Calculated properties

- wurtzite AlN alloyed with Zn and Zr at 8.33% and 8.33% of the cation sites, respectively, (0001)-oriented film at -2% biaxial strain, single Al₄₀Zn₄Zr₄N₄₈ special quasirandom structure: DFT-PBEsol (remark: the same calculation in r2SCAN+rVV10 missed its lab check) electronic dielectric constant in the basal plane 5.10, optical dielectric constant along the c-axis 5.47
- unmodified ZrO₂(1̄11) in the monoclinic phase, ordered monolayer of the carboxylic acid C7H6O2 (R-COOH → RCOO* + H*, R = phenyl, H* on a surface anion), surface density 2.25 molecules per nm², 1 in each cell: rev-vdW-DF2 (remark: this kind of calculation missed its lab check; such tilts were far too large) chain tilt θ_t away from the perpendicular to the surface 62 degrees
- one adsorbed F atom on an Cu(110) substrate: r2SCAN+rVV10 (remark: not checked against measurements) adatom adsorption energy E_ads (gas-phase atom as zero, negative if bound) -4.282 eV
- a-InGaZnO (In:Ga:Zn = 1:1:4), O atom (bonded to 1 In, 2 Ga and 1 Zn; 3.97 Å from the defect) at an O vacancy holding one H (charge +1; as H on metal; the missing O was bonded to 1 In, 1 Ga and 1 Zn; nearest metals In at 1.8 Å, Zn at 2.5 Å, Ga at 2.6 Å, In at 3.2 Å and Zn at 3.4 Å): DFT (r2SCAN) (remark: not checked against measurements; a learned potential made the glass; without the cell's charged background, about 0.2 eV higher per unit of positive charge; with the core hole its sign may differ) initial-state contribution to the O 1s binding energy shift from the average over O atoms in the defect-free film 0.96 eV, initial-state contribution to the O 1s binding energy shift, referenced to the same atom with no defect present 0.20 eV
- a-Al₂O₃ with a surface OH coverage of 7.2 per nm², reaction Mo(CO)6 → Mo(CO)5* + CO at a full inhibitor layer of isopropanol (bound by iPrOH + OH* → C3H7O* + H2O; 3.6 per nm²), 1.11 nm² of surface per supercell: optB88-vdW//r2SCAN+rVV10 (remark: not checked against measurements; a surface atom is drawn up, over an unknown barrier; from a constrained structure, not a true saddle; one patch of a glass that a learned potential made; the slab has a lower form) transition-state energy relative to the separated reactants 3.69 eV, ΔE‡ (from the adsorbed state) 4.30 eV
- intermediate complex in the gas-phase insertion reaction of RhCl(CO)₂ with SiF₂ forming Rh(SiClF₂)(CO)₂, total spin 0, having both the existing and the new bonds: PW6B95-D3(BJ)//ωB97X-D3(BJ) (remark: not checked against measurements) 298 K enthalpy referenced to the isolated reactants -211.8 kJ/mol
- the gas-phase ion-pair formation e⁻ + Sn(vinyl)2 → Sn(vinyl)⁺ + C2H3⁻ + e⁻: ωB97M-V//ωB97X-D3(BJ) (remark: not checked against measurements) 0 K thermochemical threshold energy 8.79 eV
- vacuum-separated Hf₀.₅Zr₀.₅O₂ (001) slab containing 6 cation planes and constructed from the tetragonal structure (space group P42/nmc), Miller indices referred to a 3.6 × 3.6 × 5.2 Å cell, alternating Hf and Zr planes, 1 O adsorbed as peroxide per 26 Å² cell on each surface: r2SCAN+rVV10 (remark: not checked against measurements) ECN of cation layer 1 from each surface, averaged over the two sides 5.8, ECN of cation layer 2 from each surface, averaged over the two sides 6.2, ECN of cation layer 3 from each surface, averaged over the two sides 6.4
- Ce-alloyed polar Pca2₁ ZrO₂ with Ce on 6.25% of cation sites, lattice-matched to the polar phase's (111) plane under +2% biaxial strain, own minimum-energy orientation, cation disorder from a single Zr₃₀Ce₂O₆₄ SQS: r2SCAN+rVV10 effective coordination number of cerium 6.6, average bond length of Ce 2.275 Å, effective coordination number of zirconium 6.6, average bond length of Zr 2.156 Å, effective coordination number of oxygen 3.3, average bond length of O 2.162 Å
- H2 adsorbed on bare α-quartz SiO2(0001), closed by siloxane bridges, coverage 0.70 per nm², intact: r2SCAN+rVV10 (remark: not checked against measurements) adsorbate binding energy E_b (more negative = stronger binding) -0.04 eV
- clean (010) face of orthorhombic NiSi (Pnma, shortest axis b), surface Ni atom (bonded to 4 Si, and to Br of the adsorbate; 0.2 Å above the adsorbate-free surface's top heavy atom) beside intact adsorbed SiBr4, adsorbed at an areal density of 0.89/nm²: r2SCAN ΔSCF on r2SCAN+rVV10 geometries (remark: its lab check passed, but had no case like this; the thin slab distorts; the surface is metastable, as it has a lower form; at best metastable, as a reacted form is lower) binding energy offset of the nickel 2p3/2 photoemission peak from the substrate's own peak -0.84 eV, initial-state contribution to the substrate-referenced nickel 2p3/2 binding-energy shift -0.85 eV, final-state contribution to the Ni 2p3/2 core-level shift relative to the substrate peak 0.01 eV
- gaseous AgCl(NH3), name: amminechlorosilver: binary-encounter-Bethe (BEB) theory on Hartree-Fock orbitals with an ωB97M-V threshold (remark: not checked against measurements; Hartree-Fock's electronic state may differ from DFT's) total electron-impact ionization cross section at 10 eV 0.307 Å², total electron-impact ionization cross section at 12 eV 1.29 Å², total electron-impact ionization cross section at 15 eV 2.80 Å², total electron-impact ionization cross section at 20 eV 5.26 Å², total electron-impact ionization cross section at 30 eV 8.71 Å², total electron-impact ionization cross section at 50 eV 11.5 Å²
- trisilylamine adsorbed on hydroxylated bixbyite Y2O3(111), with 3.1 bridging OH per nm², non-dissociative adsorption, θ = 0.52 nm⁻²: r2SCAN+rVV10 net Bader charge of the adsorbate 0.05 e, vacuum energy level shift on adsorption 1.02 eV
- oxygen atom at a regular site near the amorphous HfO₂/amorphous InGaZn₄O₇ interface, 4.0 Å into the amorphous InGaZn4O7 from interface 1, total charge +1, reaction: O-H → H on another O, sought towards the channel's middle: HSE06 + transition-state theory with a kT/h prefactor (remark: one path at one site in one model; may include a change elsewhere in the stack; not checked against measurements) log10 of the forward rate constant (s⁻¹) from the ZPE-corrected barrier at 125 °C 3.7, log10 of the forward rate constant (s⁻¹) from the ZPE-corrected barrier at 400 °C 7.7, log10(k_reverse [s⁻¹]) at 125 °C, incl. ZPE -0.7, log10(k_reverse [s⁻¹]) at 400 °C, incl. ZPE 5.1
- gallium phosphide in F4̄3m, perfect dislocation of 60° character, Burgers vector 1/2⟨110⟩, line along ⟨110⟩, glide plane (111), core structure: glide set, with a 5/7 ring and a single period, dipole array with cores 19 Å apart: DFT (r2SCAN) (remark: not checked against measurements) shortest Ga-P bond length at the P core 2.29 Å, max. Ga-P bond length, P core 2.52 Å, P–P bond distance in the P core 2.21 Å
- gas-phase abstraction Ru(EtCp)(dmpd) + CH3 → Ru(cyclo[C(CH2CH2)CHCHCHCH])(dmpd) + CH4, dmpd: 2,4-dimethylpentadienyl: PW6B95-D3(BJ)//ωB97X-D3(BJ) (remark: the same calculation in ωB97M-V missed its lab check on transition metals' reaction enthalpies) H(products) − H(reactants) at 298 K 26.7 kJ/mol